Formula	Space group	Method	Result
orthorhombic Ga3Fe2Mn	#65	PBEsol	density of states within about 0.4 eV of the Fermi level 0.666 states/eV per atom; shear modulus (Hill average) 68.69 GPa; Young's modulus (Hill average) 178.1 GPa; largest spin moment on one atom 2.578 μB; Poisson's ratio (Hill average) 0.296; longitudinal speed of sound in a polycrystal 5.332 km/s
monoclinic Ni2PdCu	#10	r²SCAN	density of states within about 0.4 eV of the Fermi level 0.918 states/eV per atom; spin polarisation near the Fermi level -63.70 %; highest zone-centre vibration of the computed cell 303.0 cm⁻¹; largest spin moment on one atom 0.778 μB; energy of mixing from PdNi and CuNi in the R-3m structure 13.75 meV/atom